Compound	Symmetry	System	Functional	Remark	Result
zinc-blende GaAs	-	silicon–oxygen complex (Si_Ga–O_As), charge +2, Cs symmetry, local vibrational mode: the 3rd highest of 4	DFT-r2SCAN	-	ω_harm 394 cm-1; harmonic vibrational frequency (64-site supercell, single k-point) 399 cm-1; harmonic wavenumber for ²⁸Si → ³⁰Si isotopic substitution at the Si atom of the defect 388 cm-1; harmonic vibrational frequency with ¹⁸O substituted for ¹⁶O at the defect O atom 384 cm-1
cubic Y2O3	Ia-3	silicon–aluminum complex (Si_Y–Al_Y), charge +1, on the Y site with 6 O at 2.28 Å and the Y site with 6 O at 2.25 to 2.33 Å	DFT-r2SCAN	such values missed their lab check	initial-state O 1s core-level shift ΔE_B with respect to the perfect crystal for the atom at 1.5 Å from the defect centre -0.40 eV; initial-state O 1s core-level shift ΔE_B with respect to the perfect crystal for the atom at 1.6 Å from the defect centre 0.42 eV; initial-state O 1s core-level binding energy shift relative to pristine bulk for an atom 2.6 Å from the defect center (3rd highest value among 3 inequivalent site types at that distance) 0.18 eV; initial-state ΔE_B(O 1s) w.r.t. perfect crystal (one atom at r = 2.6 Å from defect center, 2nd highest value of 3 site types at this r) 0.79 eV; initial-state ΔE_B(O 1s), defective minus perfect crystal, for a single atom 2.6 Å from the defect centre (highest signed value of 3 site types there) 1.03 eV; initial-state O 1s core-level shift ΔE_B with respect to the perfect crystal for the atom at 2.8 Å from the defect centre 0.07 eV
second transition state in the aqueous cleavage of the Ge-O bond of Ge(OH)3-OSiH3 (a cluster model of SiGe's oxide) by OH⁻	-	4 further explicit waters, etchant at 1 mol/L, associative path; at this point: H transfer	B3LYP-D4/C-PCM	-	r(Ge–O_leaving) 1.845 angstrom; magnitude of the unstable-mode frequency 175 cm-1
decomposition of adsorbed Ru(PF3)3 to adsorbed Ru(PF3)2 and adsorbed PF3 on Al/Ru-terminated RuAl(110)	-	-	optB88-vdW//rev-vdW-DF2	the same calculation in rev-vdW-DF2 missed its lab check	activation energy from the adsorbed reactant 0.14 eV
2H-WSe2 (P63/mmc) with V on 4.17% of the W sites (6.7×10²⁰ cm⁻³)	-	bulk layered crystal, periodic array of neutral dopants, at the undoped r2SCAN+rVV10 lattice, site symmetry -6m2	r2SCAN+rVV10	not checked against measurements; the moment in the relaxation may come from a coarse k-mesh	magnetic moment per dopant atom 0.29 Bohr magnetons
W(CO)6 adsorbed on a free monolayer of MoS2, with one top S in 16 missing	-	coverage 0.72 per nm², intact	r2SCAN+rVV10	at best metastable, as a reacted form is lower in r2SCAN+rVV10	energy cost of deforming the surface to its adsorbed geometry 0.00 eV; deformation energy of the adsorbate 0.01 eV; interaction energy between the deformed adsorbate and the deformed surface -0.48 eV; non-local van der Waals contribution to the adsorption energy -0.38 eV
reaction Hf(cyclo[C(CH2)CHCHCHCH])(MeCp)* → Hf(MeCp)* + cyclo[C(CH2)CHCHCHCH]* on Hf/N-terminated HfN(100)	-	-	r2SCAN+rVV10//rev-vdW-DF2	the same calculation in rev-vdW-DF2 missed its lab check; an adsorbate's ring lies on the surface, and has nearly left its metal; the barrier may be far too high, as the path may not begin at the reactant's lowest pose; DFT didn't follow the whole path	activation energy from the adsorbed reactant 1.58 eV
interstitial O near the interface of SiO2 on Si(001) under 1.5% biaxial compression	-	0.1 Å into the Si from interface 1, bonded to 2 Si at charge 0, bonded to 2 Si at charge -2	DFT-HSE06	one site in one model; its rebonding leaves an atom further out short of a bond; this method missed its lab check	U_eff (q = -1) -2.70 eV
reaction Ru(C2H5)Cp(CO)2* + O* → Ru(C2H5)(CO)2* + cyclo[CH(O)CHCHCHCH]* on Ru(0001) precovered with 5.0 O per nm²	-	1.59 nm² cell	RPBE//rev-vdW-DF2	the barrier may be too high, as the path starts above the reactants' lowest state; only an estimate, as no saddle converged	activation barrier with respect to the separately adsorbed reactants 2.27 eV
nitrogen vacancy near the Al2SiO5/GaN(0001) interface	-	1.5 Å into the GaN from interface 1, the Ga face, (0001), of GaN against Al2SiO5, at a site bonded to 4 Ga	DFT-HSE06	one site in one model; a metastable level; the defect moves or rebonds away from this site; includes a wider rearrangement of the stack; not converged with the cell's size; this method missed its lab check; includes rebonding	optical (vertical) defect level for charge +2 → +1, referenced to the valence band edge of GaN 3.48 eV; reorganization energy in the final charge state, q = +2 → +1 1.40 eV; optical (vertical) defect level for charge +1 → +2, referenced to the valence band edge of GaN 0.00 eV; reorganization energy in the final charge state, q = +1 → +2 2.08 eV; offset ΔQ of the potential energy minima in the configuration coordinate diagram, +2/+1 20.7 amu^½ Å
(100) surface of silicon, initially bare with p(2×2) buckled dimers, after addition of 10.2 chlorine atoms per square nanometer	-	one impact of a neutral 15 eV Ar atom, incident along the normal, on a line that passes 1.55 Å from Cl 0.7 Å below the top and 1.81 Å from Cl 1.9 Å below the top, slab at 0 K, at the moment of the greatest force on the projectile	r2SCAN+rVV10 on r2SCAN geometries	not checked against measurements; one trajectory, not a mean	potential energy U, with U = 0 for the slab at rest and the projectile infinitely far away 3.71 eV
Si3H8 adsorbed on Ni/Si-terminated NiSi(111) precovered with 0.6 iPr-dad per nm²	-	1.54 nm² cell, iPr-dad: 1,4-diisopropyl-1,4-diazabutadiene	rev-vdW-DF2	an adsorbed state may be short-lived	sum of net atomic Bader charges over the adsorbate -0.08 e; change in work function due to adsorption 0.11 eV; upper end of the adsorbate's harmonic vibrational spectrum 2143 cm-1